{"formula": "wurtzite BAs", "case": "V_As× defect, supercell size: 36 atoms, chemical potential limit: B-rich", "xc": "PBEsol", "formation energy [eV]": 5.6}
{"formula": "RhPb2", "sg": "I4/mcm", "case": "neutral Rh vacancy, 24-atom cell, Rh-rich", "xc": "SevenNet-l3i5 (machine-learned potential)", "formation energy [eV]": 0.4}
{"formula": "ordered Sn0.125Si0.375Ge0.5", "sg": "P3m1, No. 156", "case": "F_i× defect, 32-atom cell, μi = μi(pure element)", "xc": "PBE", "remark": "doubtful: it includes the strain energy of another functional's geometry", "formation energy [eV]": -2.6}
{"formula": "MoWSe2Te2", "sg": "P3m1, No. 156", "case": "W_Te× defect (next to 3 Mo), 24-atom cell, μi = μi(pure element)", "xc": "PET-OMat-S (machine-learned potential)", "remark": "doubtful: it includes the strain energy of another functional's geometry", "formation energy [eV]": 4.4}
{"formula": "Al2InP2As", "sg": "Imm2, No. 44", "case": "V_In× defect, 30-atom cell, μi = μi(pure element)", "xc": "PBEsol", "formation energy [eV]": 3.5}
{"formula": "TaNbAl6", "sg": "Cmmm", "case": "neutral Al vacancy (site 1 of 3), 32-atom cell, from the pure elements", "xc": "PET-MAD-S 1.6 (machine-learned potential)", "formation energy [eV]": 2.0}
{"formula": "skutterudite IrSb3", "case": "Ir_Sb× defect, supercell size: 32 atoms, chemical potential limit: Sb-rich", "xc": "r2SCAN", "formation energy [eV]": 4.5}
{"formula": "ordered CdAs0.5P1.5", "sg": "C2, No. 5", "case": "V_Cd× defect, 24-atom cell, μi = μi(pure element)", "xc": "MACE-MPA-0 (machine-learned potential)", "formation energy [eV]": 0.8}
{"formula": "NiTiSi2", "sg": "P4/mmm, No. 123", "case": "Si_Ti× defect, 32-atom cell, μi = μi(pure element)", "xc": "LDA", "formation energy [eV]": 3.5}
{"formula": "PtV6Si", "sg": "Pm-3, No. 200", "case": "v_Pt× defect, 32-atom cell, μi = μi(pure element)", "xc": "RPBE", "remark": "doubtful: it includes the strain energy of another functional's geometry", "formation energy [eV]": 4.2}
{"formula": "Cd2Na5As3", "sg": "I4/mmm, No. 139", "case": "V_Cd× defect, 30-atom cell, μi = μi(pure element)", "xc": "PBEsol", "formation energy [eV]": 1.6}
{"formula": "ZnO", "sg": "I4/mmm, No. 139", "case": "V_O× defect, biaxially strained by -0.8% in the (001) plane, supercell of 32 atoms, zinc-rich", "xc": "r2SCAN", "remark": "doubtful: it includes the strain energy of another functional's geometry", "formation energy [eV]": 1.6}
{"formula": "layered alpha-AlLiO2", "case": "V_O× defect, 28-atom cell, μi = μi(pure element)", "xc": "PBE+D3", "remark": "doubtful: it includes the strain energy of another functional's geometry", "formation energy [eV]": 6.8}
{"formula": "Bi2K", "sg": "Fd-3m, No. 227", "case": "Bi_i× defect, supercell size: 24 atoms, chemical potential limit: Bi-rich", "xc": "MACE-MPA-0 (machine-learned potential)", "formation energy [eV]": 1.0}
{"formula": "Ag2ReCl6", "sg": "R-3, No. 148", "case": "V_Ag× defect, 36-atom cell, μi = μi(pure element)", "xc": "rVV10", "remark": "not the ground state", "formation energy [eV]": 0.5}
{"formula": "FePI", "sg": "Pmn21, No. 31", "case": "Fe_P× defect, 24-atom cell, μi = μi(pure element)", "xc": "PBEsol", "formation energy [eV]": 2.7}
{"formula": "SiO2", "sg": "Pna21, No. 33", "case": "O_i× defect, supercell size: 24 atoms, chemical potential limit: O-rich", "xc": "PBE", "formation energy [eV]": 1.9}
{"formula": "MoNb", "sg": "Cmm2, No. 35", "case": "V_Nb× defect (site 3 of 3), supercell size: 24 atoms, chemical potential limit: Nb-rich", "xc": "MACE-MPA-0 (machine-learned potential)", "formation energy [eV]": 3.6}
{"formula": "Ni2La2Mg", "sg": "P4/mbm, No. 127", "case": "V_La× defect, 30-atom cell, μi = μi(pure element)", "xc": "PW91", "remark": "doubtful: it includes the strain energy of another functional's geometry", "formation energy [eV]": 3.0}
{"formula": "SnCSi6", "sg": "R3m, No. 160", "case": "V_Si× defect (next to 3 Si and 1 Sn), 32-atom cell, μi = μi(pure element)", "xc": "PET-MAD-S 1.6 (machine-learned potential)", "formation energy [eV]": 1.5}
{"formula": "NbZrO4", "sg": "P-4m2, No. 115", "case": "V_Zr× defect, 24-atom cell, μi = μi(pure element)", "xc": "LAK", "remark": "doubtful: it includes the strain energy of another functional's geometry", "formation energy [eV]": 4.8}
{"formula": "ThCr2Si2-type Co2LaP2", "case": "V_La× defect, 25-atom cell, μi = μi(pure element)", "xc": "r2SCAN", "remark": "doubtful: it includes the strain energy of another functional's geometry", "formation energy [eV]": 3.7}
{"formula": "LiCl", "sg": "Immm, No. 71", "case": "Li_i× defect, biaxially strained by +1.6% in the (110) plane, supercell of 32 atoms, chlorine-rich", "xc": "TPSS", "remark": "doubtful: it includes the strain energy of another functional's geometry", "formation energy [eV]": 6.6}
{"formula": "ordered Ge0.25Si0.75O2", "sg": "Cmmm, No. 65", "case": "V_O× defect (site 3 of 3), 24-atom cell, μi = μi(pure element)", "xc": "MACE-MPA-0 (machine-learned potential)", "formation energy [eV]": 5.2}